Calculated properties

monoclinic K$_{2}$BiF$_{8}$ (C2/m) by DFT-r2SCAN -> electron mass (at 18° from c) 32 m_e
triclinic C$_{21}$H$_{19}$P (P1) by r²SCAN+rVV10 -> electron mass (at 7° from c) 1.2 m_e, electron mass (at 12° from the normal to the bc plane) 4.8 m_e, electron mass (at 4° from the normal to the ac plane) 46 m_e